{"compound": "ordered Ge2.5Si1.5C", "space_group": "R3m", "system": "(0001) plane strained biaxially by -1.5%", "method": "DFT (PBEsol)", "remark": "doubtful", "energy relative to the unstrained cell [meV/atom]": 3.774}